crystal, symmetry, system, theory, remark, result
Fe3Co2Ni, "P-3m1, #164", -, revTPSS, -, density of states within about 0.2 eV of the Fermi level 1.212 states/eV per atom; spin polarisation near the Fermi level -75.47 %; largest spin moment on one atom 2.817 μB
Cr2TaWN4, "P3m1, #156", -, DFT-PBEsol, "doubtful: the average over energy may be far from the value at the Fermi level itself, and can even change the other way", density of states within about 0.2 eV of the Fermi level 0.450 states/eV per atom
V5Ru4Co, P4/mmm, -2.25% biaxial strain in the (001) plane, SCAN+rVV10, -, density of states within about 0.2 eV of the Fermi level 0.933 states/eV per atom; spin polarisation near the Fermi level 60.60 %; largest spin moment on one atom 1.551 μB
Ca2Al3Ga5, "C222, #21", -, DFT-HSE06, -, density of states within about 0.2 eV of the Fermi level 0.202 states/eV per atom
Hf2CrZn, P4/mmm, -, WC, -, density of states within about 0.2 eV of the Fermi level 1.023 states/eV per atom; mean Fermi velocity 2.956 10⁵ m/s
ZnN, F-43m, on the lattice of CoN, rSCAN, -, density of states within about 0.2 eV of the Fermi level 0.598 states/eV per atom; mean Fermi velocity 5.539 10⁵ m/s
HfNb2In, "P4/mmm, #123", -, DFT (LDA), -, density of states within about 0.2 eV of the Fermi level 0.952 states/eV per atom
Al, -, +3.38% shear strain between [001] and [110], DFT-HSE06, -, density of states within about 0.2 eV of the Fermi level 0.339 states/eV per atom; mean Fermi velocity 16.16 10⁵ m/s